Computed values

According to r²SCAN+rVV10, the (001) face of BaPd2Se4 [P2_1/m] (BaSe termination above Se, from the bulk band edges) has an electron affinity of 2.92 eV.

According to r2SCAN, the (111) surface of TiCr2 [Fd-3m] (ending in half a plane of Cr over Ti) has a work function of 3.05 eV.

According to r2SCAN, the (001) face of TaCo4Ga3 [I4/mmm] (half a layer of Ga termination above 2 Co) has a moment within spheres of topmost atoms (Co) of 0.84 μB.

According to HSE06, the Cd vacancy (V_Cd) in hexagonal cadmium telluride (remark: further charges may be stable) has a transition level above valence band (+2/0) of 0.24 eV, a transition level below conduction band (+2/0) of 1.37 eV, a transition level above valence band (0/-2) of 0.56 eV and a transition level below conduction band (0/-2) of 1.05 eV.

According to r²SCAN+rVV10 with HSE06 band edges, S vacancy in alpha-SnS [Pnma] (remark: further charges may be stable) has a transition level above valence band (+2/0) of 0.47 eV, a transition level below conduction band (+2/0) of 0.71 eV, a transition level above valence band (0/-2) of 1.12 eV and a transition level below conduction band (0/-2) of 0.06 eV.

According to r²SCAN+rVV10 with HSE06 band edges, Si on the Al site (Si_Al) in Ag2InAlSe4 [I-4] (in the growth that favours it most) has a formation energy with Fermi level in mid gap of 0.47 eV.

According to r²SCAN with HSE06 band edges, La on the Hg site (La_Hg) in HgBeS2 [I-42d] (in the growth that favours it most) (remark: further charges may be stable) has a formation energy with Fermi level at valence band top (charge +1) of 0.20 eV and a formation energy with Fermi level at valence band top (charge -1) of 4.92 eV.

At the HSE06 level, W on the As site (W_As) in CaAs2O6 [P-31m] shows a transition level above valence band (+1/0) of 3.50 eV and a transition level below conduction band (+1/0) of 2.21 eV.

According to r2SCAN, the (001) face of Mg2Ta2O7 [P-1] (O termination above O and Ta, from the bulk band edges) has an ionization energy of 8.14 eV.

According to HSE06, the (110) face of antifluorite rubidium selenide (half a layer of Rb2Se termination above Rb2Se, from the bulk band edges) has an electron affinity of 1.36 eV.

According to r2SCAN, the (001) surface of Sc5SiS4 [I4/m] (ending in Sc5SiS4 over Sc5SiS4) has a work function of 3.06 eV.

At the r2SCAN level, the Ga-vacancy pair (Ga_Al–V_O) in θ-alumina shows a transition level above valence band (0/-1) of 5.43 eV and a transition level above valence band (-1/-2) of 5.63 eV.

At the r2SCAN level, the (011) face of TiMoN2 [Pmmn] (Ti termination above 2 N) shows a tensile surface stress averaged over directions of 4.2 N/m.

At the r²SCAN with HSE06 band edges level, the Se vacancy (V_Se) in CuAlTeSe [Cc] shows an emission width at 300 K (hole capture at charge -1) of 0.22 eV.

According to r²SCAN with HSE06 band edges, the Sn vacancy (V_Sn) in magnesium tin nitride (MgSnN2) [Pna2_1] has a transition level above valence band (+3/+2) of 0.42 eV and a transition level below conduction band (+3/+2) of 1.85 eV.

At the r2SCAN level, the (10-11) face of MgPdF6 [R-3] (half a layer of Mg termination above F, from the bulk band edges) shows an electron affinity of 7.64 eV.

At the r2SCAN level, the (110) surface of Mg2NiIr5B2 [P4/mbm] (ending in half a plane of Ni over MgIr2) shows a work function of 4.51 eV.

At the HSE06 level, O vacancy in Lu4Zr3O12 [P1] (site 1a at 0.57 0.12 0.46) (remark: further charges may be stable) shows a transition level above valence band (+2/+1) of 3.84 eV, a transition level below conduction band (+2/+1) of 2.11 eV, a transition level above valence band (+1/0) of 4.21 eV, a transition level below conduction band (+1/0) of 1.74 eV, a transition level above valence band (0/-1) of 5.14 eV and a transition level below conduction band (0/-1) of 0.81 eV.

At the r²SCAN+U level, the (01-12) face of dolomite-type MnSn(BO3)2 (half a layer of B2O2 termination above 2 O) shows a moment within spheres of topmost atoms (Mn) of 4.24 μB.

At the r2SCAN level, the (100) face of MnZr2Se4 [C2/m] (half a layer of Mn termination above 2 Se) shows an outer atoms move out from slab middle (Mn) of -0.50 Å.

At the r²SCAN+U level, the (010) face of KNaFeSi4O10 [P-1] (O (out of 3 O) termination above Si, 2 O (out of 3 O) and KO2, from the bulk band edges) shows an electron affinity of 1.95 eV.

At the r2SCAN level, the (10-11) face of Sc4SbS3 [P6_3/mmc] (Sb (out of ScSb) termination above Sc, Sc, S, ScS, Sb (out of ScSb), S, Sc (out of ScSb) and Sc and, on the other side, Sb (out of ScSb) termination above Sc (out of ScSb), Sc, Sc, S, S, ScS, ScSb, S, Sc (out of ScSb) and Sc) shows a mean surface energy of 0.96 J/m² and a mean tensile surface stress averaged over directions of 1.7 N/m.

At the r²SCAN+rVV10 level, the (101) face of Tl3BiCl6 [P4_2/m] (half a layer of Tl termination above Cl and Tl) shows an outer atoms move out from slab middle (Tl) of -0.11 Å.

According to r2SCAN, dilute F on the N site (F_N) in molybdenum mononitride (MoN) [P6_3/mmc] (remark: with a chemical potential of -1.09 eV for the replaced atom) has a heat of solution from its element of -0.62 eV.